First-principles data

Q: What does GGA-PBEsol give for Cd2GeSiAs3P [#1]?
A: The calculated energy band gap is 0.44 eV.